When Pb2Se3Zn [I4/mmm] is calculated with rev-vdW-DF2, the volume is 27 Å³/atom. We ran PBEsol on Fe2CoPtB2 [Cm] and found that its computed bandgap energy is 0.0 eV. We ran PW91 on Ga4Al4P3As5 [Pm] (+1.6% uniaxial strain along [010]) and found that its computed lowest direct bandgap is 0.978 eV. We ran PBEsol on Na6OS5 [P31m] (-1.5% equibiaxial strain in (0001)) (remark: doubtful) and found that its static relative permittivity is 8. When S2ScTl [P63/mmc] (strained +1.8% in shear between [0001] and [1-100]) is calculated with PBEsol, the hole effective mass (harmonic mean over directions) is 0.304 m_e, the energy difference ΔE with respect to the unstrained lattice is 0.681 meV/atom and the tangential stress is 0.545 GPa. We ran PBEsol on AgCoFePb [F-43m] (under 12 GPa pressure) and found that its average Fermi velocity is 3.861 10⁵ m/s and its maximum local spin moment is 2.765 Bohr magnetons. We ran PBEsol on GeTi [F-43m] and found that its volume is 24 Å³/atom. We ran PBE on C2GePb [P-4m2] and found that its conduction-band effective mass is 0.06 m_e. When MgO2Zn [P-4m2] (-1% equibiaxial strain in (001)) is calculated with LDA, the energy difference ΔE with respect to the unstrained lattice is 0.773 meV/atom and the mean in-plane stress (negative in compression) is -1.064 GPa. When F2N2PbSi [Cmmm] (under 2.5 GPa pressure) is calculated with PBEsol (remark: doubtful), the average DOS within approximately ±0.2 eV of the Fermi level is 0.139 states/eV per atom. When CKNSe [Pbcm] is calculated with PET-OMAD-S (machine-learned potential), the E_f is -0.3 eV per atom. When Br2Te [P42/mnm] is calculated with PBEsol+D3(BJ), the hole effective mass (harmonic mean over directions) is 0.853 m_e.